r2SCAN+rVV10 predicts that C11H14O5 [P21] has an electron mass (along b) of 1.2 m_e, an electron mass (at 22° from the normal to the bc plane) of 3.2 m_e and an electron mass (at 5° from [10−1]) of 4.2 m_e.
r²SCAN gives Ni₂Al [C2/m, No. 12] a mean Bader charge (Ni) of -0.98 e and a mean Bader charge (Al) of 1.96 e.
r2SCAN+U predicts that Mn₂Ga₄O₉ [C2/c, No. 15] has a hole mass (along b) of 4.3 m_e, a hole mass (at 18° from a) of 8.3 m_e and a hole mass (at 18° from the normal to the ab plane) of 28 m_e.
r2SCAN+rVV10 gives PbUTaS₆ [P3̄1c, No. 163] a theoretical least direct gap of 0.52 eV and a theoretical band gap with spin-orbit coupling of 0.34 eV.